DFT results

## Ga₂Ta₃N [P4₁32]
DFT-PBEsol results
ρ_calc: 13.78 g/cm3
formation energy with respect to competing phases: 31 meV atom⁻¹
N(EF): 0.29 per eV per atom

## Tl₂Pd [I4/mcm], (110) surface
DFT (r2SCAN) results
surface energy γ: 0.50 J m⁻²

## Bi₃AsTe₆ [R3m], (0001) surface
DFT (r2SCAN) results
surface energy γ: 0.05 J m⁻²

## YSn2 [Cmcm]
DFT-PBEsol results
volume: 25.3 Å^3/atom